DFT results

h-BN [P63/mmc], C on B's site next to C on N's site, at the measured lattice, charge -1, spin 1/2, about C2v symmetry, nucleus: B with 3 N at 1.44 to 1.45 Å, 2.49 Å from the atom with the most spin, mean of 2 alike
functional: r²SCAN on HSE06 geometries
e²qQ/h for ¹¹B: 3.45 MHz
N↑ − N↓ in the atom's Voronoi cell: 0.038 electrons